| Formula | Space group | Case | Method | Remark | Result |
|---|---|---|---|---|---|
| WCl5 adsorbed on an α-cristobalite SiO2(101) slab carrying 4.9 Si-CH3 per nm² | - | molecularly adsorbed at 0.61 per nm² | ωB97M-V//r²SCAN+rVV10 | not checked against measurements; at best metastable, as a reacted form is lower in r2SCAN+rVV10 | ΔE_ads (negative means binding) -0.46 eV |
| Al7BN8 | Cm | Au on Al's site, an ordered alloy, on the 4b site with 4 N neighbours at a mean 1.90 Å | r²SCAN | the spin is unsure | number of unpaired spins in charge state +2 0.0; number of unpaired spins in charge state +1 1; number of unpaired spins in charge state 0 0.0; number of unpaired spins in charge state -1 1; number of unpaired spins in charge state -2 0.0; m_loc(Au), q = +1, PAW-sphere projection 0.19 μB |
| reaction of Pt(NH2)F5 with NH3 to form Pt(NH2)2F4 and HF in the gas phase | - | - | PW6B95-D3(BJ)//ωB97X-D3(BJ) | the same calculation in ωB97M-V missed its lab check on activation energies; strong spin-orbit coupling is left out | 298 K activation enthalpy for the triplet channel measured from the separated-reactant asymptote 1.4 kJ/mol |
| interstitial hydrogen near the interface of an Al2O3 layer on In-terminated InP(001) | - | 9.1 Å into the InP from interface 1, the upper cation-terminated (001) face of InP against Al2O3, bonded to 1 P at charge +1, bonded to 1 In at charge -1 | r²SCAN | one site in one model; shallow levels aren't counted; its depth differs with its charge | stable charge state q at EF = EV (InP) 1 e; stable charge state for the Fermi level at the InP conduction band minimum -1 e |
| ordered Hf0.5Zr0.5O2 | Pc | silver-for-hafnium substitution, polar orthorhombic phase, Hf and Zr in alternate (001) planes, charge -2, spin 1/2, about C1 symmetry, nucleus: O with 1 Hf at 2.01 Å, 1 Zr at 2.10 Å and 1 Ag at 2.16 Å, 2.16 Å from the atom with the most spin | r²SCAN on HSE06 geometries | - | ¹⁷O CQ -3.23 MHz; Voronoi spin population of the atom 0.130 electrons |
| clean Ru(0001) | - | ordered monolayer of C6H6O (R-OH → RO* + ½ H2, R = phenyl), grafting density 4.54 molecules/nm², 2 per simulation cell | optB88-vdW on rev-vdW-DF2 geometries | this kind of calculation missed its lab check; such changes were mostly too negative; noisy by about 0.05 eV | work function shift ΔΦ on coating -1.29 eV |
| gaseous Ag(OH) | - | name: hydroxosilver | binary-encounter-Bethe (BEB) theory on G0W0 levels//ωB97X-D3(BJ) | not checked against measurements | 10 eV total electron ionisation (EI) cross-section 0.152 Å²; 12 eV total electron ionisation (EI) cross-section 0.579 Å²; 15 eV total electron ionisation (EI) cross-section 1.61 Å²; 20 eV total electron ionisation (EI) cross-section 3.43 Å²; 30 eV total electron ionisation (EI) cross-section 5.77 Å²; 50 eV total electron ionisation (EI) cross-section 7.80 Å² |
| Ga2O3 in the amorphous state | - | Ga atom (bonded to 5 O; 3.90 Å from the defect) at an O vacancy with one H 2.6 Å away (charge -1; as H on metal; the missing O was bonded to 4 Ga; the metals nearest to the vacant site are Ga at 1.5 Å, Ga at 1.8 Å, Ga at 2.3 Å, Ga at 2.3 Å and Ga at 3.3 Å) | LAK on r²SCAN geometries | such values missed their lab check; a learned potential made the glass; metals trap two of the electrons | ⁷¹Ga quadrupolar coupling constant C_Q 17.5 MHz |
| ordered In0.5Al0.5P | P-4m2 | tin-for-indium substitution, each chemical potential set to the energy per atom of the pure element | rev-vdW-DF2 with HSE06 band edges | not checked against measurements | defect formation energy E^f for a mid-gap Fermi level 0.60 eV; stable charge state q at midgap EF 1 e |
| aqueous cleavage of the Ti-N bond of Ti(OOH)(OH)2-NHTi(OH)3 (a cluster model of titanium nitride in peroxide) by HCl | - | 3 extra explicit H2O, [preassociated etchant] = 1 M, via initial coordination of the entering group to the metal | ωB97M-V/C-PCM//B3LYP-D4 | this method missed its lab check; rough, as its top isn't a saddle; the metal has fewer neighbors than in many solids, so may react far more easily than its film; the metal may hold too few waters; ωB97M-V's barriers on metals are below measured ones; forms with a further bridge, which can be much lower, were left out | Δ‡G at 25 °C (greatest increase from the reactants or any preceding local minimum) 65.1 kJ/mol; per-bond log10 TST rate (rate in s⁻¹) for 1 M preassociated etchant at T = 25 °C 1.4 |
| C | Fd-3m | Si on C's site next to a vacancy of C, charge +1, spin 1/2, about C2h symmetry, nucleus: C with 4 C at 1.54 to 1.56 Å, 1.54 Å from the atom with the most spin, mean of 2 alike | HSE06 | - | smallest-magnitude principal value of the ¹³C hyperfine tensor -5.35 MHz; ¹³C hyperfine principal value A2 (intermediate in magnitude) -7.59 MHz; ¹³C hyperfine tensor eigenvalue with the largest absolute value -8.32 MHz; core polarisation term of the ¹³C isotropic HFCC 0.21 MHz |
| zinc-blende gallium phosphide | - | copper-for-gallium substitution, net magnetization 1 μB (q = -1), 0 μB (q = -2) | DD-r²SCAN | such values missed their lab check | PL band width W(0 K) for electron capture by the -1 state 0.13 eV; emission FWHM at 0 K for hole capture in charge state -2 0.13 eV |
| diamond-cubic germanium | Fd-3m | complex formed by gallium at a substitutional site and a monovacancy, S = 1/2 center of roughly Cs symmetry in charge state 0, lattice constants from experiment | PBEsol on HSE06 geometries | sensitive to the k-mesh | spin population summed over all Ga atoms 0.01 electrons; spin population summed over all Ge atoms 0.99 electrons |
| gaseous BMe2(CH2Ph) | - | name: (benzyl)dimethylborane | binary-encounter-Bethe (BEB) theory on Hartree-Fock orbitals with an ωB97M-V threshold | not checked against measurements | ionization rate constant Kiz for Maxwellian electrons at Te = 2 eV 7.1e-16 m³/s; ionization rate constant Kiz for Maxwellian electrons at Te = 3 eV 5e-15 m³/s; ionization rate constant Kiz for Maxwellian electrons at Te = 5 eV 3e-14 m³/s; ionization rate constant Kiz for Maxwellian electrons at Te = 10 eV 1.6e-13 m³/s |
| tantalum interstitial in hydrogenated silicon nitride glass (SiN:H), 20 at.% hydrogen | - | charge 0 e, most stable site in each amorphous cell, cell-averaged | PBEsol on r²SCAN geometries | not checked against measurements; the glass is a bond-switching model; the glass settled further in some cells | heat of solution relative to bulk Ta 1.94 eV; E_sol (ref. free Ta atom) -7.00 eV |
| indium gallium zinc oxide | R3m | magnesium-for-indium substitution, ordered model, q = +1, n_def = 1×10²⁰ cm⁻³, without phonon-carrier scattering | r²SCAN + T-matrix and Boltzmann transport | this method missed its lab check on dopants that give free carriers; the defect's scattering is probably a little low; the real, disordered material conducts heat much less well | mean phonon-defect scattering rate τ⁻¹ at a frequency of 0.5 THz 0.068 ns⁻¹; mean phonon-defect scattering rate τ⁻¹ at a frequency of 1 THz 1.2 ns⁻¹ |
| H3PO4-mediated hydrolytic Ge–Ge scission of GeH(GeH3)2-GeH3, a cluster model for germanium, in water | - | 1 M etchant, +3 explicit H2O, direct reaction, no adduct formed | LC-ωPBE-D3(BJ)/SMD//B3LYP-D4 | this method missed its lab check | G_rel of the reactant complex (RC) at 25 °C, with the infinitely separated reactants set to zero 18.8 kJ/mol; G_rel of the intermediate after bond scission and attachment of a new group to the center (25 °C, reference: separated reactants) 176.2 kJ/mol; relative free energy of the product complex (PC) at 25 °C, with the sum of the isolated reactants set to zero 45.7 kJ/mol |
| aqueous cleavage of the Ti-N bond of Ti(NH2)3-NHTi(NH2)3 (a cluster model of a nitrogen-rich nitride of Ti) by H2O2 (keeping its O-O bond) | - | 3 additional explicit H₂O, etchant at 1 mol L⁻¹, path starting with binding of the new group at the metal center | ωB97M-V/SMD//B3LYP-D4 | this method missed its lab check; includes the metal's uptake of water; the metal may hold too few waters; forms with a further bridge, which can be much lower, were left out | third-intermediate electronic energy relative to separated reactants, before bond cleavage with a new non-water group on the metal centre -584.5 kJ/mol; ΔE_elec of TS4 (Ti–N cleavage) vs. separated reactants -548.8 kJ/mol |
| a-InGaZnO (In:Ga:Zn = 1:4:1) | - | O atom (bonded to 3 Ga; 2.73 Å from the defect) at an O vacancy with one H 3.1 Å away (charge -1; as H on metal; the missing O was bonded to 3 Ga; the metals nearest to the vacant site are Ga at 1.6 Å, Ga at 2.3 Å, Ga at 2.6 Å, Ga at 3.0 Å and Zn at 3.2 Å) | r²SCAN | not checked against measurements; a learned potential made the glass; it may ionize in a larger cell; metals trap two of the electrons, and in HSE06 such forms are almost never as stable as charge +1; includes a lasting rearrangement of the glass; without the cell's charged background, about 0.2 eV higher per unit of positive charge; with the core hole its sign may differ | initial-state contribution to the O 1s binding energy shift from the average over O atoms in the defect-free film -0.15 eV; O 1s binding energy shift in the initial-state approximation, relative to the same atom without the defect -0.23 eV |
| intermediate in the aqueous oxidation of the Si-Ge bond of Si(OH)F2-GeH3 (a cluster model of SiGe) by H2O2 | - | 3 further explicit waters, etchant at 1 mol/L, multistep oxidation; at this point: adduct | B3LYP-D4/C-PCM | - | d(Si–Ge) for the bond to the leaving group 2.409 Å |
| Al2O3 (amorphous, clean surface) | - | etch step CF3I(g) → CF3 (on 1 O) + I (on 1 Al), with the surface's O-Al and O-Al formed, and O-Al parted (CF3I breaking its C-I bond), cell area 1.11 nm² | r²SCAN+rVV10 | not checked against measurements; one patch of a glass that a learned potential made | adsorption energy E_ads before reaction (negative = exothermic) -0.57 eV; relative energy of the product (separated reactants = 0) -1.86 eV |
| Hf2Si2O5N2 in the amorphous state | - | reaction Si-N + HBr → Si-Br + H-N of one molecule with one Si-N bond, lowest-lying among such bonds considered | r²SCAN on r²SCAN+rVV10 geometries | the same calculation in r2SCAN+rVV10 missed its lab check on reaction energies; a learned potential made the glass; the search is unsure in glasses with a metal | reaction energy relative to the gas-phase molecule and the pristine glass (negative = exothermic) -0.13 eV |
| HI(ads) → H(ads) + I(ads) over Rh(111) at 3.0 nm⁻² CH2CHCH2 precoverage | - | supercell area of 1.01 nm² | r²SCAN+rVV10//rev-vdW-DF2 | the same calculation in rev-vdW-DF2 missed its lab check on clean surfaces' barriers; an adsorbed state may be short-lived; the saddle is mainly another motion than the bond's breaking; the slab's lower magnetic state isn't used | ETS − EIS, with the adsorbed reactant as initial state 0.13 eV |
| F-modified MgO(100) (O → 2 F, 11.4 per nm²), initially bare | - | recoil ejection of Mg from the surface, T = 0 K, cell area A = 1.41 nm², E_recoil = 15.9 eV, outward and ⊥ surface, Mg bound to 5 substrate F atoms, height −0.45 Å relative to the topmost atom, single trajectory | r²SCAN molecular dynamics | - | elevation of Mg relative to its starting height at an elapsed time of 44.31 fs 3.56 Å; elevation of Mg relative to its starting height at an elapsed time of 53.59 fs 4.01 Å; elevation of Mg relative to its starting height at an elapsed time of 66.15 fs 4.54 Å; elevation of Mg relative to its starting height at an elapsed time of 80.01 fs 5.06 Å; elevation of Mg relative to its starting height at an elapsed time of 92.56 fs 5.50 Å |